DFT results

Task: estimate the r2SCAN+rVV10 result for the reaction [C4H9S]* + LaCp3 → C5H5* + [C4H9S]La(C5H5)2 (LaCp3 = tris(cyclopentadienyl)lanthanum) at a full inhibitor layer of butanethiol (bound by BuSH → C4H9S* + ½ H2; 6.1 per nm²) on bare (110) face of tungsten (simulation cell cross-section 1.48 nm²) (remark: not checked against measurements; an inhibitor lifts off the surface, over an unknown barrier; from a constrained structure, not a true saddle).
Answer: transition-state energy (relative to the separated reactants) 7.05 eV and activation barrier (from the adsorbed state) 7.67 eV

Task: estimate the transition-state theory on ωB97M-V//r2SCAN+rVV10 result for the reaction CoCp(CO)2 → Co(CO)2* + C5H5* (CoCp(CO)2 = dicarbonyl(cyclopentadienyl)cobalt) on amorphous HfO2 with 6.7 OH per nm² (1.19 nm² cell, gas at 10 Pa) (remark: r2SCAN+rVV10 missed its lab check on sticking probabilities; a lower path may exist; one patch of a glass that a learned potential made; the saddle may be that of another motion; with estimated vibrations).
Answer: log10 of the rate constant of the reaction from the adsorbed state in s⁻¹ (250 °C) -8.2

Q: What does r2SCAN+rVV10 give for the reaction C2H5S* → C2H5* + S* at a full inhibitor layer of diethyl disulfide (bound by Et2S2 → 2 C2H5S*; 2.7 per nm²) on bare (111) face of copper (simulation cell cross-section 1.48 nm²)?
A: The Bader charge of the reacting Cu atom at the transition state is 0.25 e, the Bader charge of the reacting C atom at the transition state is -0.14 e and the Bader charge of the reacting S atom at the transition state is -0.57 e.

Q: What does r2SCAN+rVV10 give for the reaction RuCpEt(CO)2 → Ru(C5H5)(CO)2* + Et* (RuCpEt(CO)2 = dicarbonyl(cyclopentadienyl)(ethyl)ruthenium) on bare (100) face of TiN (simulation cell cross-section 1.16 nm²) (remark: a structure isn't fully relaxed)?
A: The Bader charge of the reacting Ru atom at the transition state is 0.76 e and the Bader charge of the reacting C atom at the transition state is -0.33 e.

Q: What does transition-state theory on rev-vdW-DF2//r2SCAN+rVV10 give for the reaction [C4H10O3P]* + Mo(PhEt)2 → [C4H10O3P]Mo(PhEt)* + PhEt (Mo(PhEt)2 = bis(ethylbenzene)molybdenum) at a full inhibitor layer of butylphosphonic acid (bound by BuPO3H2 + OH* → PC4H10O3* + H2O; 3.4 per nm²), less one molecule per cell, on amorphous SiO2 surface with an OH density of 4.1 nm⁻² (cell footprint 1.45 nm², gas pressure set to 10 Pa) (remark: not checked against measurements; no saddle was found; one patch of a glass that a learned potential made; the products lie above the transition state; the slab has a lower form; with estimated vibrations)?
A: The log10 of the reaction probability per collision (250 °C) is -24.7.

Q: What does transition-state theory on r2SCAN+rVV10 give for the reaction C2H5S* + H2 → C2H6S + H* at a full inhibitor layer of diethyl sulfide (bound by Et2S → C2H5S* + C2H5*; 2.5 per nm²) on bare (0001) face of ruthenium (cell footprint 1.57 nm², gas pressure set to 10 Pa) (remark: this method missed its lab check on layers' densities and losses; the reference surface relaxed to a lower form)?
A: The log10 of the reverse rate constant in s⁻¹ (250 °C) is 12.8, the Arrhenius activation energy of desorption of the gaseous product (250 °C) is 0.87 eV, the log10 of the prefactor of desorption of the gaseous product in s⁻¹ (250 °C) is 17.7, the log10 of the rate constant of desorption of the gaseous product in s⁻¹ (250 °C) is 9.3 and the log10 of the reaction probability per collision (250 °C) is -14.0.